Calculated properties

freestanding (011)-oriented HfO2 thin film 4 cation layers thick, cut from the ferroelectric orthorhombic Pca2_1 phase, polar axis c, with 3 H2O taken up on each face and 1 × (H⁺ taken off on the positive face and H⁺ added on the negative face) per 37 Å² cell
functional: LDA on r2SCAN+rVV10 geometries
remark: not checked against measurements; the bare film is only metastable
H2O adsorption energy per cell relative to the bare film (negative = favorable): -11.693 eV

freestanding (010)-oriented Hf0.5Zr0.5O2 thin film 6 cation layers thick, cut from the ferroelectric orthorhombic Pca2_1 phase, polar axis c, Hf and Zr in alternate planes, with 1 × (O added as a peroxide) on each face per 27 Å² cell
functional: PBEsol on r2SCAN+rVV10 geometries
remark: not checked against measurements; the bare film is only metastable
energy change on O2 uptake by the bare film to form peroxide, per oxygen atom added (negative if favored): 0.094 eV

freestanding (011)-oriented ZrO2 thin film 8 cation layers thick, cut from the ferroelectric orthorhombic Pca2_1 phase, polar axis c, with 1 × (Cl⁻ added on the positive face and H⁺ added on the negative face) per 38 Å² cell
functional: one-shot HSE06 on r2SCAN+rVV10 orbitals and geometries
remark: not checked against measurements; the bare film is only metastable
energy of reaction of the pristine film with HCl, per charge pair formed on its faces (negative if exothermic): -2.855 eV